{"compound": "Sr2(CN2)F2", "space_group": "P-3m1", "system": "absolute temperature 300 K", "method": "r2SCAN", "phonon frequency at 50% of cumulative κ_lat (grain size 100 nm) [cm⁻¹]": 83, "phonon frequency at 90% of cumulative κ_lat (grain size 100 nm) [cm⁻¹]": 171}
{"compound": "Cu3SbSe4", "space_group": "P-43m", "system": "absolute temperature 300 K", "method": "r2SCAN", "phonon frequency at 50% of cumulative κ_lat (grain size 100 nm) [cm⁻¹]": 47, "phonon frequency at 90% of cumulative κ_lat (grain size 100 nm) [cm⁻¹]": 96}
{"compound": "LaAgGeTe3", "space_group": "P2_1/m", "system": "absolute temperature 300 K", "method": "r²SCAN+rVV10", "phonon frequency at 50% of cumulative κ_lat (grain size 100 nm) [cm⁻¹]": 36, "phonon frequency at 90% of cumulative κ_lat (grain size 100 nm) [cm⁻¹]": 100}
{"compound": "KNaTe", "space_group": "Pnma", "system": "absolute temperature 300 K", "method": "r²SCAN+rVV10", "phonon frequency at 50% of cumulative κ_lat (grain size 100 nm) [cm⁻¹]": 40, "phonon frequency at 90% of cumulative κ_lat (grain size 100 nm) [cm⁻¹]": 75}
{"compound": "IrSbTe", "space_group": "P213", "system": "at 300 K", "method": "r2SCAN", "phonon frequency at 50% of cumulative κ_lat (grain size 100 nm) [cm⁻¹]": 84, "phonon frequency at 90% of cumulative κ_lat (grain size 100 nm) [cm⁻¹]": 135}
{"compound": "Ca4As2Se", "space_group": "Fd-3m", "system": "absolute temperature 300 K", "method": "r²SCAN+rVV10", "phonon frequency at 50% of cumulative κ_lat (grain size 100 nm) [cm⁻¹]": 56, "phonon frequency at 90% of cumulative κ_lat (grain size 100 nm) [cm⁻¹]": 129}
{"compound": "ZnGaSnSb3", "space_group": "Imm2", "system": "at 600 K", "method": "r²SCAN+rVV10", "phonon frequency at 50% of cumulative κ_lat (grain size 100 nm) [cm⁻¹]": 47, "phonon frequency at 90% of cumulative κ_lat (grain size 100 nm) [cm⁻¹]": 96}
{"compound": "Ca2LaNbO6", "space_group": "R3", "system": "at 300 K", "method": "r2SCAN", "phonon frequency at 50% of cumulative κ_lat (grain size 100 nm) [cm⁻¹]": 58, "phonon frequency at 90% of cumulative κ_lat (grain size 100 nm) [cm⁻¹]": 222}
{"compound": "SrP2", "space_group": "P2_1/c", "system": "absolute temperature 300 K", "method": "r2SCAN", "phonon frequency at 50% of cumulative κ_lat (grain size 100 nm) [cm⁻¹]": 47, "phonon frequency at 90% of cumulative κ_lat (grain size 100 nm) [cm⁻¹]": 114}
{"compound": "ZrTaVO6", "space_group": "P42nm", "system": "at 600 K", "method": "r²SCAN+U", "phonon frequency at 50% of cumulative κ_lat (grain size 100 nm) [cm⁻¹]": 81, "phonon frequency at 90% of cumulative κ_lat (grain size 100 nm) [cm⁻¹]": 260}
{"compound": "Lu(SeO3)Cl", "space_group": "Pnma", "system": "absolute temperature 600 K", "method": "r2SCAN", "phonon frequency at 50% of cumulative κ_lat (grain size 100 nm) [cm⁻¹]": 47, "phonon frequency at 90% of cumulative κ_lat (grain size 100 nm) [cm⁻¹]": 186}
{"compound": "ZnMnCrS4", "space_group": "Imma", "system": "absolute temperature 600 K", "method": "r2SCAN", "phonon frequency at 50% of cumulative κ_lat (grain size 100 nm) [cm⁻¹]": 67, "phonon frequency at 90% of cumulative κ_lat (grain size 100 nm) [cm⁻¹]": 168}
{"compound": "Y4TiSi2O9F6", "space_group": "Cmcm", "system": "at 300 K", "method": "r2SCAN", "phonon frequency at 50% of cumulative κ_lat (grain size 100 nm) [cm⁻¹]": 75, "phonon frequency at 90% of cumulative κ_lat (grain size 100 nm) [cm⁻¹]": 251}
{"compound": "ZnScInS4", "space_group": "Imma", "system": "absolute temperature 300 K", "method": "r2SCAN", "phonon frequency at 50% of cumulative κ_lat (grain size 100 nm) [cm⁻¹]": 54, "phonon frequency at 90% of cumulative κ_lat (grain size 100 nm) [cm⁻¹]": 181}
{"compound": "RhBO3", "space_group": "R-3c", "system": "absolute temperature 600 K", "method": "r2SCAN", "phonon frequency at 50% of cumulative κ_lat (grain size 100 nm) [cm⁻¹]": 142, "phonon frequency at 90% of cumulative κ_lat (grain size 100 nm) [cm⁻¹]": 271}
{"compound": "Sr2RhO4 (distrontium rhodate)", "space_group": "I4_1/acd", "system": "absolute temperature 600 K", "method": "r2SCAN", "phonon frequency at 50% of cumulative κ_lat (grain size 100 nm) [cm⁻¹]": 69, "phonon frequency at 90% of cumulative κ_lat (grain size 100 nm) [cm⁻¹]": 323}